DD-RSH-CAM predicts that Li on C's site in Si2CN4 (Aea2) (remark: this charge state isn't settled) has a distance from the Li atom to its nearest neighbour, N (charge +3) of 2.06 Å, a displacement of the Li atom from the lattice site (charge +3) of 3.23 Å, a distance from the Li atom to its nearest neighbour, N (charge +2) of 2.09 Å, a displacement of the Li atom from the lattice site (charge +2) of 2.82 Å, a distance from the Li atom to its nearest neighbour, N (charge +1) of 2.06 Å and a displacement of the Li atom from the lattice site (charge +1) of 2.86 Å.
DD-RSH-CAM predicts that a lithium dopant on a gallium site in GaAl7N8 (Cm, monoclinic) (atomically ordered alloy) has a distance from the Li atom to its nearest neighbour, N (charge -1) of 1.95 Å, a displacement of the Li atom from the lattice site (charge -1) of 0.23 Å, a distance from the Li atom to its nearest neighbour, N (charge -2) of 2.01 Å and a displacement of the Li atom from the lattice site (charge -2) of 0.01 Å.